{"compound": "Ti2V2GaS8", "space_group": "Imm2", "method": "DFT-HSE06", "remark": "doubtful", "computed band gap [eV]": 0.42}
{"compound": "NiCu4Al2 (11-20) surface", "space_group": "R3m", "system": "6.6 Å thick layer", "method": "EV93", "computed band gap [eV]": 0.00}
{"compound": "CdHg2SSe2 (100) surface", "space_group": "Cmc21", "system": "12.8 Å thick layer", "method": "DFT-r2SCAN", "computed band gap [eV]": 1.09}
{"compound": "GaBN2", "space_group": "P3m1", "method": "AM05", "computed band gap [eV]": 3.35}
{"compound": "Ba2Pt2Al", "space_group": "R-3m", "system": "(11-20) surface, 6.5 Å film", "method": "HISS", "computed band gap [eV]": 0.00}
{"compound": "ZrTe", "system": "(110) film, about 10 Å thick, with Se for the outermost Te", "method": "HISS", "computed band gap [eV]": 0.00}
{"compound": "Sr2IrO3", "space_group": "Immm", "method": "DFT-HSE06", "computed band gap [eV]": 0.00}
{"compound": "CaMg6Y2", "space_group": "P6/mmm", "system": "(11-20) surface, 13.5 Å film", "method": "rVV10", "computed band gap [eV]": 0.00}
{"compound": "YAgOSe (11-20) surface", "space_group": "R-3m", "system": "7.9 Å thick layer", "method": "HISS", "computed band gap [eV]": 2.37}
{"compound": "Ga4SeS3", "space_group": "C2/m", "system": "sheet, 1 layer", "method": "r2SCAN+D3(BJ)-ATM", "computed band gap [eV]": 2.77}
{"compound": "Pt2Sn3 (10-11) surface", "space_group": "R-3c", "system": "8.3 Å thick layer", "method": "DFT-PBEsol", "computed band gap [eV]": 0.00}
{"compound": "HfZr3Ti2N4", "space_group": "Cm", "method": "r2SCAN-L", "computed band gap [eV]": 0.00}
{"compound": "Hf4NbZn5 (101) surface", "space_group": "P4/mmm", "system": "6.5 Å thick layer", "method": "DFT-HSE06", "computed band gap [eV]": 0.00}
{"compound": "SnHgS2 (10-10) surface", "space_group": "P-3m1", "system": "12.6 Å thick layer", "method": "DFT-r2SCAN", "computed band gap [eV]": 0.40}
{"compound": "W4Mn5Cr3Ge2Si2", "space_group": "Fmm2", "method": "DFT-HSE06", "computed band gap [eV]": 0.00}
{"compound": "CoPtNi3Al3", "space_group": "P4mm", "method": "r2SCAN+rVV10", "computed band gap [eV]": 0.00}
{"compound": "TaW2Mo8", "space_group": "C2/m", "method": "OFR2", "computed band gap [eV]": 0.00}
{"compound": "RuB (ruthenium monoboride)", "space_group": "I41md", "system": "(110) face, 6.0 Å thick layer", "method": "DFT-HSE06", "computed band gap [eV]": 0.00}
{"compound": "KAuC2 (110) surface", "space_group": "P4/mmm", "system": "12.0 Å thick layer", "method": "DFT-HSE06", "computed band gap [eV]": 2.90}
{"compound": "MgZrPdAg (110) surface", "space_group": "F-43m", "system": "13.9 Å thick layer", "method": "TM", "computed band gap [eV]": 0.00}
{"compound": "V2MoPd (110) surface", "space_group": "P4/mmm", "system": "6.5 Å thick layer", "method": "HSE12s+SOC", "computed band gap [eV]": 0.00}
{"compound": "AgNiO2 (silver nickel oxide)", "system": "film, in (001) orientation,, approximately 7 Å thick, indexed in the ordered unit cell, with Au on the outermost Ag sites", "method": "HSEsol", "computed band gap [eV]": 0.00}
{"compound": "Mg2Au4AgAl (11-20) surface", "space_group": "R-3m", "system": "11.4 Å thick layer", "method": "WC", "computed band gap [eV]": 0.00}
{"compound": "CrMoAs2", "space_group": "Pmc21", "method": "HSEsol", "computed band gap [eV]": 0.00}
{"compound": "La2Pd6SnGe", "space_group": "C2/m", "method": "DFT-HSE06", "computed band gap [eV]": 0.00}
{"compound": "HfNb2N (100) surface", "space_group": "P4/nmm", "system": "6.5 Å thick layer", "method": "DFT-PBEsol", "computed band gap [eV]": 0.00}
{"compound": "La3Pt2NiSn3 (10-10) surface", "space_group": "P-62m", "system": "6.6 Å thick layer", "method": "DFT-PBEsol", "computed band gap [eV]": 0.00}
{"compound": "MgGa5", "space_group": "C2/m", "system": "(110) surface, 7.3 Å film", "method": "DFT-HSE06", "computed band gap [eV]": 0.00}
{"compound": "CaMg6Zn6 (10-11) surface", "space_group": "P6/mmm", "system": "4.2 Å thick layer", "method": "optB88-vdW", "computed band gap [eV]": 0.00}
{"compound": "ordered Cd0.5Zn0.5O (100) surface", "space_group": "Pna21", "system": "5.9 Å thick layer", "method": "DFT-r2SCAN", "computed band gap [eV]": 1.10}
{"compound": "Mn6Ge2P (10-10) surface", "space_group": "P-62m", "system": "16.4 Å thick layer", "method": "DFT-HSE06", "computed band gap [eV]": 0.00}
{"compound": "BaPdAs (11-20) surface", "space_group": "P-6m2", "system": "4.3 Å thick layer", "method": "DFT-r2SCAN", "computed band gap [eV]": 0.00}